Calculated properties

| crystal | space group | system | method | calculated E_gap [eV] |
|---|---|---|---|---|
| orthorhombic Zn₃SSeTe | Imm2 | +3% uniaxial strain along [010] | LDA | 0.80 |
| tetragonal Pd₅SnPb intermetallic | P4/mmm | - | r2SCAN | 0.00 |